rhombohedral scandium indium sulfide (Sc2InS) (space group R3m), (11-20)-oriented surface, thickness t = 8.8 Å by rev-vdW-DF2 → theoretical VBM–CBM gap 0.00 eV